DFT-r2SCAN run on YPt (Cmcm, orthorhombic) finished: formation energy = -1.34 eV per atom; vs observed: YPt (phase not stated): formation enthalpy = -208 kJ/mol (298 K, high temperature calorimetry)
DFT-r2SCAN run on AlTi4Si2N8 (P63mc) finished: magnetic moment = 0.00 μB per atom
r2SCAN+DMFT at 600 K with a fixed double counting run on CrMnSi4 (P6_222, hexagonal), double counting: fixed, bands: r2scan, kelvin: 600 finished: resistivity's change with a tenth of the assumed scattering rate = 34 %, paramagnet's electronic thermal conductivity at 600 K by DMFT = 3.2 W/(m K)
ensemble Monte Carlo (on r2SCAN's valleys corrected by HSE06) run on LiGa2AlAs2Te2 (Pmc2_1, orthorhombic), bands: hse06, direction: fastest, kelvin: 300, field: 100, length: 50 finished: maximum drift velocity of electrons = 1.08 10⁷ cm/s, field at which electrons reach 90% of their maximum velocity = 17 kV/cm, fall of the electrons' velocity between the field of its maximum and twice that field = 11 %, drift velocity of electrons at 100 kV/cm = 0.94 10⁷ cm/s, mean energy of electrons at 100 kV/cm = 0.368 eV, mean velocity of electrons over their first 50 nm at 100 kV/cm = 1.84 10⁷ cm/s
DFT-r2SCAN run on ZnAu2O4 (C2/m, monoclinic) finished: calculated band gap = 1.23 eV
DFT-r2SCAN run on Ti2Co2SnSe (P-4m2, tetragonal), (110)-oriented surface, spin polarisation off finished: surface energy = 1.96 J/m²
MPB, on r2SCAN with the gap of HSE06 run on LaBiMgSiO6 (P2_1, monoclinic), gap: HSE06 finished: shortest wavelength at which a waveguide's dispersion is anomalous = 595 nm
r2SCAN+rVV10 run on Nd2AlTiO5N (P2_1/m, monoclinic), (12-1)-oriented surface (remark: 4f levels left out) finished: ionization energy = 5.71 eV
Boltzmann equation in PET-MAD, on a structure that the potential relaxed and DFT didn't run on MgHfSb2O8 (Immm, orthorhombic), temperature: 300, grain: 20 finished: share of the lattice thermal conductivity that is tunnelling between modes at 300 K by the Boltzmann equation in a learned potential = 1.18 %, share of the heat-carrying phonons' scattering that is by four-phonon collisions at 300 K by the Boltzmann equation in a learned potential = 3.5 %, free path beyond which half of the heat is carried at 300 K by the Boltzmann equation in a learned potential = 75.1 nm, lattice thermal conductivity along a at 300 K by the Boltzmann equation in a learned potential = 14.34 W/(m K), lattice thermal conductivity along b at 300 K by the Boltzmann equation in a learned potential = 23.11 W/(m K), lattice thermal conductivity along c at 300 K by the Boltzmann equation in a learned potential = 26.81 W/(m K)
DFT-r2SCAN run on Mg3B5C (Cmmm, orthorhombic) finished: density = 2.82 g/cm³, energy above competing phases = 36 meV/atom, cohesive energy = 5.00 eV/atom, states at Fermi level = 0.13 per eV per atom
DFT-r2SCAN run on TaW2B (Pmmn, orthorhombic) finished: shear modulus = 185 GPa, Young's modulus = 464 GPa
DFT-r2SCAN run on Mg4CrS5 (C2/m, monoclinic) finished: largest atomic moment = 3.44 μB, magnetisation = 0.00 T, lead of parallel spins over the best other order = -16 meV per magnetic atom